interfacial Si replacing Al in the CSL-matched NiAl(110)/AlN(000-1) interface with N-terminated wurtzite AlN, one solute atom per 0.93 nm², with AlN strained 3.7% and -2.7% to fit a 8:11 surface-cell match at 12.4° rotation; DFT (PBEsol) (remark: not checked against measurements; an idealized interface, with no sites tried inside the AlN); lowest segregation energy, referenced to a substitutional site in bulk NiAl (negative values favour segregation) -0.30 eV
IrAl in No. 221, He(i), He dissolved from He gas into its most stable position, adjacent to 1 Al; r2SCAN+rVV10 on rescaled r2SCAN geometries (remark: not checked against measurements; the real crystal is probably full of vacancies, unlike this ideal one); solution energy without ZPE correction 5.93 eV; zero-point-corrected dissolution energy (zero-point term from r²SCAN) 6.07 eV
a free-standing (211) film of 5 cation layers cut from antipolar orthorhombic (Pbca) HfO2, indexed on a 10.0 × 5.2 × 5.0 Å cell, at +3% biaxial strain, bare; PBEsol on r2SCAN+rVV10 geometries (remark: not checked against measurements; it may have no barrier to the lower form; only metastable); surface formation energy (mean of both faces, relative to the equally strained crystal) 1.4 J m⁻²; ΔE vs. unstrained bulk m-phase (P21/c) 520.0 meV per cation; absolute electrostatic potential energy difference between the vacuum regions on either side of the slab 0.63 eV
extra silver atom in phosphosilicate glass with a 1:8 P-to-Si ratio, averaged over the lowest-energy site in each cell; r2SCAN+rVV10 on r2SCAN geometries (remark: not checked against measurements; the glass is a bond-switching model; charge or spin leaves the guest in some cells; inside a band); ε(+2/+1) − Ev -0.79 eV